Calculated properties

amorphous SiO₂ surface with OH at an areal density of 4.1 nm⁻², O atom (in C2F3O2; bonded to C; accepting an H bond from O) of the adsorbed product of the step OH* + CF3COOH → O2CCF3* + H2O, 0.69 nm⁻² coverage by r2SCAN ΔSCF on r2SCAN+rVV10 geometries (remark: its lab check passed, but had no case like this; one small patch, and a learned potential made the glass; the surface is metastable, as it has a lower form; the product may have lower forms) → core-level O 1s binding energy (from the vacuum level of the adsorbate-free surface, calibrated to one measured line) 538.94 eV, core-level O 1s binding-energy shift (relative to the substrate's own line) 0.74 eV, initial-state part of the O 1s shift (relative to the substrate's own line) 0.57 eV, final-state (screening) part of the O 1s shift (relative to the substrate's own line) 0.17 eV